Crystal, Symmetry, Case, Method, Work function Φ [eV]
Hf2Co3Ge(10-10) surface, #194, 8.6-Å-thick slab, DFT (PBEsol), 4.11